Calculated properties

Within rev-vdW-DF2, the CH3C(CH2)(CH3)NH2/Ru(0001) adsorption system is found to have a shortest bond from adsorbate C to surface Ru of 2.17 Å, a shortest bond from adsorbate H to surface Ru of 1.92 Å, a shortest bond from adsorbate N to surface Ru of 2.19 Å, a C-H bond length within the adsorbate of 1.17 Å, a longest C-C bond length within the adsorbate of 1.54 Å and a C-N bond length within the adsorbate of 1.50 Å.